DFT results

| Compound | Symmetry | Case | Theory | Remark | Result | experiment |
|---|---|---|---|---|---|---|
| CsCl-type TlI | Pm-3m | neutral I vacancy, 32-atom cell | DFT (LDA) | doubtful | calculated widest gap near the Fermi level 1.273 eV; calculated gap between filled and empty levels 0.000 eV | undoped TlI (Cmcm): band gap 2.8 eV |
| K2PtBr4 | P4/mmm | neutral Pt vacancy, under +2.4% of biaxial strain in the (001) plane (on the ordered crystal's own axes), 28-atom cell, from the pure elements | DFT (PBE) | - | formation energy 2.0 eV | - |
| Zr2Pt3S3Se7 | P3m1 | As incorporated on the Se sublattice (As_Se) (site 7 of 7), 14.3% As-doped | vdW-DF | - | density of states within about 0.4 eV of the Fermi level 0.230 states/eV per atom | - |
| GaAl5N6 | P3m1 | C incorporated on the N sublattice (C_N) (site 5 of 6), 16.7% C-doped | DFT (PBE) | - | calculated widest gap near the Fermi level 1.947 eV; calculated gap between filled and empty levels 0.000 eV | - |
| alpha-NaS | P-62m | (10-10) surface, 4.4 Å film | DFT (PBEsol) | - | electron affinity 2.4 eV | - |
| Ca2AsH | P4/mmm | neutral As vacancy, 32-atom cell, from the pure elements | optB88-vdW | doubtful: it includes the strain energy of another functional's geometry | formation energy 4.6 eV | - |
| Ti5S8 | C2/m | Cl incorporated on the S sublattice (Cl_S) (site 2 of 3), 1/16 substitution | vdW-DF-C09 | - | density of states within about 0.4 eV of the Fermi level 0.559 states/eV per atom | - |
| Y2CeH9 | P-3m1 | - | DFT (PBE) | - | largest spin moment on one atom 0.754 μB | - |
| ZrTiN2 | R-3m | neutral Zr vacancy, 32-atom cell | DFT (r2SCAN) | - | density of states within about 0.4 eV of the Fermi level 0.313 states/eV per atom | - |
| RuCuAl4 | R-3m | neutral Al vacancy (V_Al) (4-fold site), 24-atom cell, chemical potentials of the pure elements | DFT (PBE) | doubtful: it includes the strain energy of another functional's geometry | formation energy 2.4 eV | - |
| zirconium titanate | P21 | (001) slab, slab thickness = 5.1 Å | vdW-DF-cx | doubtful: it includes the strain energy of another functional's geometry | surface energy 2.6 J/m² | - |
| Zn5S3Se2 | Cm | neutral S vacancy (V_S) (site 3 of 3), 30-atom cell, chemical potentials of the pure elements | revTPSS | doubtful: it includes the strain energy of another functional's geometry | formation energy 3.4 eV | - |
| TeS3 | Im-3m | - | RPBE | - | calculated band gap 0.0 eV | - |
| InGa3Te2Se2 | P3m1 | As incorporated on the Se sublattice (As_Se) (next to 3 Ga), 1/8 substitution | r2SCAN+D3(BJ) | - | lattice constant a 4.000 Å; lattice constant c 16.37 Å; mean distance from the doped site to its 3 nearest neighbours 2.457 Å; change in volume per atom -1.059 % | - |
| Al4P3N | - | sheet | DFT (PBEsol) | - | mean distance to the nearest neighbour 2.025 Å; height between the outermost atoms 0.000 Å; lattice constant a 7.404 Å; mean distance from N to its 3 nearest neighbours 1.850 Å; mean distance from P to its 3 nearest neighbours 2.247 Å | - |
| In2PSb | R3m | neutral P-on-In antisite (next to 3 P and 1 Sb), 28-atom cell | DFT (PBEsol) | - | density of states within about 0.4 eV of the Fermi level 0.122 states/eV per atom | - |
| Y3In2N5 | R-3m | (11-20) slab, slab thickness = 6.9 Å | PET-OMat-S (machine-learned potential) | - | surface energy 1.7 J/m² | - |
| La2Ni2In | P4/mbm | (100) slab, slab thickness = 15.0 Å | DFT (r2SCAN) | - | density of states within about 0.2 eV of the Fermi level 0.736 states/eV per atom | - |
| InAlPSb | P1 | Fe incorporated on the Al sublattice (Fe_Al) (site 3 of 3), 1/6 substitution | DFT (PBE) | - | lattice constant a 4.121 Å; lattice constant b 7.573 Å; lattice constant c 11.43 Å; mean distance from the doped site to its 4 nearest neighbours 2.432 Å; change in volume per atom -1.450 % | - |
| rock-salt indium(III) nitride | Fm-3m | (001) slab, slab thickness = 7.0 Å | rev-vdW-DF2 | doubtful: it includes the strain energy of another functional's geometry | surface energy 0.9 J/m² | - |
| manganese monophosphide | Pnma | (001) slab, slab thickness = 11.6 Å | DFT (PBEsol) | - | magnetic moment 0.8 μB per atom | - |
| PbSnSe2Te | R3m | sheet, thickness 1 layer | DFT (LDA) | doubtful: it includes the strain energy of another functional's geometry | formation energy -0.2 eV per atom | - |
| Ta5WC6 | Cmmm | - | DFT (PBE) | - | formation energy -0.5 eV per atom | - |
| NiAs-type MgTe | P63/mmc | (10-10) surface, 18.1 Å film | PBE+D4 | - | ionization energy 5.6 eV | - |
| Ga2PAs | Pmn21 | (100) slab, slab thickness = 5.9 Å | DFT (PBE) | - | ionization energy 5.5 eV | - |
| ScIn2AlN4 | Cmmm | - | DFT (r2SCAN) | doubtful: it includes the strain energy of another functional's geometry | formation energy -0.7 eV per atom | - |
| TaTiNb2C2 | P3m1 | - | r2SCAN+rVV10 | - | density of states within about 0.4 eV of the Fermi level 0.507 states/eV per atom | - |
| Nb2CAs MAX phase | - | neutral As-on-C antisite (As_C), 32-atom host supercell | DFT (PBEsol) | - | density of states within about 0.4 eV of the Fermi level 0.366 states/eV per atom | - |
| CsRbBrI | I4/mmm | - | DFT (PBEsol) | - | formation energy -1.7 eV per atom | - |
| GeSi2C2Sn | I-4m2 | (100) slab, slab thickness = 5.2 Å | DFT (r2SCAN) | - | mean distance to the nearest neighbour 2.014 Å; distance between the film's outermost nuclei 4.553 Å; shortest distance between two atoms 1.829 Å | - |
| Zn5S2Se2Te | R3m | (11-20) slab, slab thickness = 7.9 Å | DFT (PBEsol) | - | calculated smallest direct gap 1.954 eV | - |
| ZrOsP | P31m | - | DFT (r2SCAN) | doubtful: the average over energy may be far from the value at the Fermi level itself, and can even change the other way | density of states within about 0.4 eV of the Fermi level 0.442 states/eV per atom | - |